Computed values

crystal  symmetry  case  functional  remark  result
ordered AlP₀.₅Sb₀.₅  C2/m, #12  -  HSE06 hybrid DFT  without LO-TO splitting  highest zone-center phonon 318 cm⁻¹
Mg2Zn3S4Te  R3m  +1.5% biaxial strain in the (0001) plane  evGW0@r2SCAN  -  theoretical smallest direct gap 1.943 eV
Cd3SbBr2Cl  Pm  -  r2SCAN meta-GGA  -  electron effective mass 0.19 electron masses
SrCa₂As₂  P-3m1, #164  (0001) in-plane biaxial strain of +2.4%  r2SCAN+D3(BJ)-ATM  without LO-TO splitting  highest zone-center phonon 209 cm⁻¹